| compound | space group | system | functional | remark | defect formation enthalpy ΔHf [eV] |
|---|---|---|---|---|---|
| AlCSSc | Pmm2 | neutral scandium vacancy (V(Sc)), 32-atom supercell, elemental reference states | DFT (LDA) | doubtful: it includes the strain energy of another functional's geometry | 6.45 |